DFT results

r2SCAN+rVV10//rev-vdW-DF2 run on gaseous Co2(CO)8 in the saturated vapor over solid Co2(CO)8, molecular crystal in the P21/m structure, primitive cell of 4 formula units (remark: the same calculation in rev-vdW-DF2 missed its lab check on differences between like compounds; melting and decomposition are ignored) finished: mole fraction (at the temperature where the vapor pressure is 1 Torr) = 1
PBE0-D4//rev-vdW-DF2 run on gaseous Zn4(OCH2tBu)4(Et)4 in the saturated vapor over solid Zn4(OCH2tBu)4(Et)4, molecular crystal in the P42/n structure, primitive cell of 2 formula units (remark: the same calculation in rev-vdW-DF2 missed its lab check on differences between like compounds; melting and decomposition are ignored; this method overstates metal-organics' vapor pressures, on average over tenfold; a very soft mode may overstate the entropy and pressure) finished: mole fraction (at the temperature where the vapor pressure is 1 Torr) = 0.99
rev-vdW-DF2 run on gaseous AlC5H12N in the saturated vapor over solid Al2(C5H10N)2H4 (C5H10N has SMILES C1CC[N-]CC1), molecular crystal in the P21/c structure, primitive cell of 2 formula units (remark: this method missed its lab check on differences between like compounds; melting and decomposition are ignored; this method overstates metal-organics' vapor pressures, on average over tenfold; a very soft mode may overstate the entropy and pressure; this functional's sublimation energies depend on the pseudopotentials) finished: mole fraction (at the temperature where the vapor pressure is 1 Torr) = 1.1e-08
PBE0-D4//rev-vdW-DF2 run on gaseous Zn2(S2CNEt2)2(Et)2 in the saturated vapor over solid Zn2(S2CNEt2)2(Et)2, molecular crystal in the P21/c structure, primitive cell of 2 formula units (remark: the same calculation in rev-vdW-DF2 missed its lab check on differences between like compounds; melting and decomposition are ignored; this method overstates metal-organics' vapor pressures, on average over tenfold) finished: mole fraction (at the temperature where the vapor pressure is 1 Torr) = 0.00076
r2SCAN+rVV10//rev-vdW-DF2 run on gaseous PbBr2 in the saturated vapor over solid PbBr2, chain structure, space group Pnma, 4 formula units per primitive cell (remark: the same calculation in rev-vdW-DF2 missed its lab check on differences between like compounds; melting and decomposition are ignored; the crystal's vibrations may need more k-points) finished: mole fraction (at the temperature where the vapor pressure is 1 Torr) = 0.97
r2SCAN-D4//rev-vdW-DF2 run on gaseous NbOCl3 in the saturated vapor over solid NbOCl3, chain structure, space group P-421m, 4 formula units per primitive cell (remark: the same calculation in rev-vdW-DF2 missed its lab check on differences between like compounds; melting and decomposition are ignored; the crystal's vibrations may need more k-points) finished: mole fraction (at the temperature where the vapor pressure is 1 Torr) = 1
PBE0-D4//rev-vdW-DF2 run on gaseous Ta2(OiPr)8(OMe)2 in the saturated vapor over solid Ta2(OiPr)8(OMe)2, molecular crystal, space group P-1, 1 formula unit per primitive cell (remark: the same calculation in rev-vdW-DF2 missed its lab check on differences between like compounds; melting and decomposition are ignored; this method overstates metal-organics' vapor pressures, on average over tenfold; a very soft mode may overstate the entropy and pressure) finished: mole fraction (at the temperature where the vapor pressure is 1 Torr) = 0.32
rev-vdW-DF2 run on gaseous Li8(OtBu)8 in the saturated vapor over solid Li8(OtBu)8, crystalline molecular solid, I-4 symmetry, primitive-cell Z = 1 (remark: this method missed its lab check on differences between like compounds; melting and decomposition are ignored; this method overstates metal-organics' vapor pressures, on average over tenfold; the crystal's structure is less sure, from a coarse mesh; this functional's sublimation energies depend on the pseudopotentials) finished: mole fraction (at the temperature where the vapor pressure is 1 Torr) = 1
PBE0-D4//rev-vdW-DF2 run on gaseous IrF5 in the saturated vapor over solid Ir4F20, molecular crystal, SG P21/c, 2 f.u./primitive cell, hypothetical packing modeled on the Rh analog (remark: the same calculation in rev-vdW-DF2 missed its lab check on differences between like compounds; melting and decomposition are ignored; the crystal's vibrations may need more k-points) finished: mole fraction (at the temperature where the vapor pressure is 1 Torr) = 1.7e-14
r2SCAN-D4//rev-vdW-DF2 run on gaseous Ru3(CO)12 in the saturated vapor over solid Ru3(CO)12, molecular crystal in the P21/c structure, primitive cell of 4 formula units (remark: the same calculation in rev-vdW-DF2 missed its lab check on differences between like compounds; melting and decomposition are ignored; this method overstates metal-organics' vapor pressures, on average over tenfold) finished: mole fraction (at the temperature where the vapor pressure is 1 Torr) = 1
r2SCAN+rVV10//rev-vdW-DF2 run on gaseous AlC9F6H16NO2 in the saturated vapor over solid Al2(C7H10F6NO2)2(Me)4 (C7H10F6NO2 has SMILES COCCNCC([O-])(C(F)(F)F)C(F)(F)F), molecular crystal, SG P21/c, 2 f.u./primitive cell, hypothetical packing modeled on the In analog (remark: the same calculation in rev-vdW-DF2 missed its lab check on differences between like compounds; melting and decomposition are ignored) finished: mole fraction (at the temperature where the vapor pressure is 1 Torr) = 1
r2SCAN+rVV10//rev-vdW-DF2 run on gaseous InC9F6H16NO2 in the saturated vapor over solid In2(C7H10F6NO2)2(Me)4 (C7H10F6NO2 has SMILES COCCNCC([O-])(C(F)(F)F)C(F)(F)F), molecular crystal in the P21/c structure, primitive cell of 2 formula units (remark: the same calculation in rev-vdW-DF2 missed its lab check on differences between like compounds; melting and decomposition are ignored) finished: mole fraction (at the temperature where the vapor pressure is 1 Torr) = 0.99
PBE0-D4//rev-vdW-DF2 run on gaseous CuC10H19N2 in the saturated vapor over solid Cu2(C10H19N2)2 (C10H19N2 has SMILES CC(C)(C)N=C1CCC(C)(C)[N-]1), molecular crystal in the P21/c structure, primitive cell of 2 formula units (remark: the same calculation in rev-vdW-DF2 missed its lab check on differences between like compounds; melting and decomposition are ignored; this method overstates metal-organics' vapor pressures, on average over tenfold; a very soft mode may overstate the entropy and pressure) finished: mole fraction (at the temperature where the vapor pressure is 1 Torr) = 2.6e-19
PBE0-D4//rev-vdW-DF2 run on gaseous Sn2F4 in the saturated vapor over solid Sn2F4, molecules joined by long bonds, space group C2/c, 4 formula units per primitive cell (remark: the same calculation in rev-vdW-DF2 missed its lab check on differences between like compounds; melting and decomposition are ignored) finished: mole fraction (at the temperature where the vapor pressure is 1 Torr) = 0.47
rev-vdW-DF2 run on gaseous Hf2(C6H18N4Si)2(NMe2)4 in the saturated vapor over solid Hf2(C6H18N4Si)2(NMe2)4 (C6H18N4Si has SMILES CN(C)[Si]([N-2])(N(C)C)N(C)C), molecular crystal in the P21/c structure, primitive cell of 2 formula units (remark: this method missed its lab check on differences between like compounds; melting and decomposition are ignored; this method overstates metal-organics' vapor pressures, on average over tenfold; this functional's sublimation energies depend on the pseudopotentials) finished: mole fraction (at the temperature where the vapor pressure is 1 Torr) = 1
r2SCAN+rVV10//rev-vdW-DF2 run on gaseous Hf2(NMe2)8 in the saturated vapor over solid Hf2(NMe2)8, molecular crystal in the C2/c structure, primitive cell of 2 formula units (remark: the same calculation in rev-vdW-DF2 missed its lab check on differences between like compounds; melting and decomposition are ignored; a very soft mode may overstate the entropy and pressure) finished: mole fraction (at the temperature where the vapor pressure is 1 Torr) = 2.3e-10
r2SCAN-D4//rev-vdW-DF2 run on gaseous Bi2I6 in the saturated vapor over solid BiI3, layer lattice, sp. gr. R-3, primitive-cell Z = 2 (remark: the same calculation in rev-vdW-DF2 missed its lab check on differences between like compounds; melting and decomposition are ignored) finished: mole fraction (at the temperature where the vapor pressure is 1 Torr) = 1.2e-05
PBE0-D4//rev-vdW-DF2 run on gaseous In2I6 in the saturated vapor over solid In2I6, molecular crystal, space group P21/c, 2 formula units per primitive cell, hypothetical packing copied from the Ga analogue (remark: the same calculation in rev-vdW-DF2 missed its lab check on differences between like compounds; melting and decomposition are ignored; the real compound may be bridged, and far less volatile) finished: mole fraction (at the temperature where the vapor pressure is 1 Torr) = 0.36
r2SCAN+rVV10//rev-vdW-DF2 run on gaseous W2Cl10 in the saturated vapor over solid W2Cl10, molecular crystal, SG P-1, 1 f.u./primitive cell, hypothetical structure modeled on the Mo analog (remark: the same calculation in rev-vdW-DF2 missed its lab check on differences between like compounds; melting and decomposition are ignored; the crystal's vibrations may need more k-points; the crystal's electronic state is unsure) finished: mole fraction (at the temperature where the vapor pressure is 1 Torr) = 0.0019
PBE0-D4//rev-vdW-DF2 run on gaseous GaC5H12N in the saturated vapor over solid Ga2(C5H10N)2H4 (C5H10N has SMILES C1CC[N-]CC1), molecular crystal, space group P21/c, 2 formula units per primitive cell (remark: the same calculation in rev-vdW-DF2 missed its lab check on differences between like compounds; melting and decomposition are ignored; this method overstates metal-organics' vapor pressures, on average over tenfold) finished: mole fraction (at the temperature where the vapor pressure is 1 Torr) = 7.9e-08
PBE0-D4//rev-vdW-DF2 run on gaseous Ga2(C8H15N2)2(Et)4 in the saturated vapor over solid Ga2(C8H15N2)2(Et)4 (C8H15N2 has SMILES CCC(C)N=C1CCC[N-]1), molecular crystal, SG P21/c, 2 f.u./primitive cell, hypothetical packing modeled on the Al analog (remark: the same calculation in rev-vdW-DF2 missed its lab check on differences between like compounds; melting and decomposition are ignored; this method overstates metal-organics' vapor pressures, on average over tenfold) finished: mole fraction (at the temperature where the vapor pressure is 1 Torr) = 0.00035
r2SCAN-D4//rev-vdW-DF2 run on gaseous Al2C12H38N4 in the saturated vapor over solid Al(tmeda)H3, infinite chains, sp. gr. P21/c, primitive cell containing 4 f.u. (remark: the same calculation in rev-vdW-DF2 missed its lab check on differences between like compounds; melting and decomposition are ignored; this method overstates metal-organics' vapor pressures, on average over tenfold) finished: mole fraction (at the temperature where the vapor pressure is 1 Torr) = 4.5e-05
PBE0-D4//rev-vdW-DF2 run on gaseous Al2(C2H7N2)2(Me)4 in the saturated vapor over solid Al2(C2H7N2)2(Me)4 (C2H7N2 has SMILES CN(C)[NH-]), molecular crystal, SG P-1, 1 f.u./primitive cell, hypothetical structure modeled on the Ga analog (remark: the same calculation in rev-vdW-DF2 missed its lab check on differences between like compounds; melting and decomposition are ignored; this method overstates metal-organics' vapor pressures, on average over tenfold; a very soft mode may overstate the entropy and pressure) finished: mole fraction (at the temperature where the vapor pressure is 1 Torr) = 1
rev-vdW-DF2 run on gaseous W2Cl8O2 in the saturated vapor over solid WOCl4, chain structure, space group I4, 1 formula unit per primitive cell (remark: this method missed its lab check on differences between like compounds; melting and decomposition are ignored; this functional's sublimation energies depend on the pseudopotentials) finished: mole fraction (at the temperature where the vapor pressure is 1 Torr) = 7e-06